reactant complex of the gas-phase protolysis Mo(N(CH3)2)4 + CH3CH(CH3)OH → Mo(CH3CH(CH3)O)(N(CH3)2)3 + HN(CH3)2, total electron spin 0 by ωB97X-D3(BJ) => H–N distance (bond formed in the reaction) 1.92 Å, Mayer bond order for the hydrogen–nitrogen bond established in the course of the reaction 0.05
product complex of the gas-phase protolysis Ni(Me-amd)2 + HI → Ni(Me-amd)I + HMe-amd, singlet; HMe-amd: N,N'-dimethylacetamidine, Me-amd: N,N'-dimethylacetamidinate by ωB97X-D3(BJ) => H–N distance (bond formed in the reaction) 1.02 Å, Mayer bond order for the hydrogen–nitrogen bond established in the course of the reaction 0.94
transition state for gas-phase addition of N2H4 to OsO4 to form OsO3(NH2NH)(OH), reaction path with 2S+1 = 1 by ωB97X-D3(BJ) => distance between the H and N atoms of the bond being broken 1.38 Å, H-N Mayer bond order (breaking bond) 0.37, length of the developing osmium–nitrogen bond 2.23 Å, Mayer bond order (MBO) of the Os–N bond being formed 0.70, length of the developing hydrogen–oxygen bond 1.13 Å, Mayer bond order (MBO) of the H–O bond being formed 0.60
product complex of the gas-phase protolysis Ti(N(CH3)2)3Cp + N2H4 → Ti(N(CH3)2)2(NH2NH)Cp + HN(CH3)2, total electron spin 0 by ωB97X-D3(BJ) => H–N distance (bond formed in the reaction) 1.02 Å, Mayer bond order for the hydrogen–nitrogen bond established in the course of the reaction 0.94
the reactant complex of the gas-phase reaction Mo((CH3)3CN)2(N(CH3)2)2 + SiH3OH → Mo((CH3)3CN)2(N(CH3)2)(OSiH3) + HN(CH3)2, singlet; second reactant: a molecular model of a lone silanol, in its smallest model; surface modeled: silica by ωB97X-D3(BJ) => H–N distance (bond formed in the reaction) 1.83 Å, Mayer bond order for the hydrogen–nitrogen bond established in the course of the reaction 0.06
transition state of the gas-phase protolysis Sc(Me-amd)Cp2 + N2H4 → Sc(NH2NH)Cp2 + HMe-amd, singlet path; HMe-amd: N,N'-dimethylacetamidine, Me-amd: N,N'-dimethylacetamidinate by ωB97X-D3(BJ) => length of the developing hydrogen–nitrogen bond 1.28 Å, Mayer bond order (MBO) of the H–N bond being formed 0.43